Calculated properties

r2SCANh run on orthorhombic ordered ZnSe₀.₇₅Te₀.₂₅ (Pmm2), S(Te), substituted fraction x = 1/4 finished: calculated widest gap near the Fermi level = 2.469 eV, calculated gap between filled and empty levels = 2.469 eV
r²SCAN run on tetragonal BaYB₁₂ (P4/mmm), Ga(B) (site 1 of 3), substituted fraction x = 1/24 finished: density of states within about 0.4 eV of the Fermi level = 0.073 states/eV per atom
HSE12 run on rhombohedral VTa₂NbC₄(11-20) (R-3m), 4.6 Å thick (remark: doubtful: it includes the strain energy of another functional's geometry) finished: surface energy = 3.7 J/m2
GGA-PBEsol run on tetragonal Sr₂CaAg₂ (P4/mbm), Y(Sr), substituted fraction x = 1/12 finished: lattice constant a = 8.277 Å, lattice constant c = 4.488 Å, mean distance from the doped site to its 6 nearest neighbours = 3.157 Å, change in volume per atom = -1.590 %
r2SCAN-L run on hexagonal MnWN₂ (P6₃/mmc) finished: density of states within about 0.4 eV of the Fermi level = 0.417 states/eV per atom, spin polarisation near the Fermi level = -12.78 %, largest spin moment on one atom = 2.411 μB
DFT-LDA run on tetragonal Ta₃Os (P4/mmm) finished: density of states within about 0.4 eV of the Fermi level = 0.514 states/eV per atom
optB86b-vdW run on orthorhombic Rh₃CuAl₄ (Pmmm), Ni(Cu), substituted fraction x = 1/4 finished: density of states within about 0.4 eV of the Fermi level = 0.386 states/eV per atom
GGA-PBEsol run on hcp Co, Ti(Co), x_Ti = 2.78% (remark: doubtful) finished: density of states within about 0.4 eV of the Fermi level = 1.003 states/eV per atom, spin polarisation near the Fermi level = -44.31 %, net spin moment of the cell = 52.9 μB, largest spin moment on one atom = 1.668 μB
GGA-PBEsol run on GdSI, Bi(S) in a sheet, substituted fraction x = 1/12 finished: calculated widest gap near the Fermi level = 0.552 eV, calculated gap between filled and empty levels = 0.255 eV
GW (G₀W₀@r2SCAN) run on tetragonal NaAlSe₂(100) (I4/mcm), 11.3 Å thick finished: calculated smallest direct gap = 4.390 eV
GGA-PBEsol run on monoclinic SrAl₂TiO₆ (C2/c) finished: mean electronic relative permittivity = 3.337, long-wavelength refractive index (mean over directions) = 1.827
r²SCAN run on tetragonal ZrAl₂Si (I4/mmm) finished: density of states within about 0.2 eV of the Fermi level = 0.390 states/eV per atom, mean Fermi velocity = 5.508 10⁵ m/s
SOGGA run on WCo2Al (P4/mmm), (110) surface, 5.7 Å film finished: work function = 4.7 eV
SevenNet-0 (machine-learned potential) run on monoclinic Sr₄CaB₃PN₅ (Pm), distant pair (remark: doubtful: the cells may differ in a second way, such as a distortion that only some of them made, so their differences needn't come from the stated change) finished: interaction energy of the pair (negative for attraction) = -0.872 eV
HISS run on monoclinic VSn₃SSe₇ (Pm), isolated sheet, 1 ML finished: net magnetic moment = 0.1 μB/atom
BEEF-vdW run on YHf5N6 (C2/m), (010) surface, 14.5 Å film finished: work function = 3.9 eV
r²SCAN run on Y2PdAu3Ga4 (P-4m2), neutral Ga vacancy (site 3 of 3), 30-atom cell finished: density of states within about 0.4 eV of the Fermi level = 0.428 states/eV per atom
DFT-LDA run on Ca2Al3Ga5 (C222) (remark: doubtful: it includes the strain energy of another functional's geometry) finished: energy of mixing from CaAl4 and CaGa4 in the I4/mmm structure = -60.35 meV/atom
AM05 run on herzenbergite (SnS), Nb(Sn), substituted fraction x = 1/16 (remark: doubtful: the moment doesn't fit the electron count, so bands are partly filled on this k-mesh) finished: net spin moment of the cell = 2.79 μB, largest spin moment on one atom = 1.572 μB
r²SCAN run on tetragonal PtAu₂ (I4/mmm), Ni(Pt), substituted fraction x = 1/9 finished: lattice constant a = 2.878 Å, lattice constant c = 11.99 Å, mean distance from the doped site to its 12 nearest neighbours = 2.810 Å, change in volume per atom = -0.836 %
DFT-LDA run on tetragonal CaCo₂As₂(100) (P4/nmm), 4.0 Å thick finished: work function = 3.8 eV
GAM run on monoclinic Sr₂RuZnO₆ (C2/m), Al(Zn), substituted fraction x = 1/4 finished: density of states within about 0.4 eV of the Fermi level = 0.311 states/eV per atom, spin polarisation near the Fermi level = 86.48 %, net spin moment of the cell = 9.003 μB, largest spin moment on one atom = 1.565 μB
MACE-MPA-0 (machine-learned potential) run on delta′-NbN (P63/mmc), W substituting for Nb, 1 in 18 finished: substitution energy = 2.4 eV
r²SCAN run on orthorhombic VBiO₃(100) (Pnma), 8.4 Å thick finished: electron affinity = 3.6 eV